Calculated properties

Calculations on Fe on Ga's site next to P on N's site in wurtzite GaN (space group P63mc) (charge +1, C3v symmetry) with RPBE at r2SCAN's lattice yield a P-Fe bond distance at the defect site of 2.129 Å.